DFT results

We ran DFT-PBEsol on SnMnCu2SSe3 (space group Cm) and found that its average volume per atom is 22.0 Å³/atom.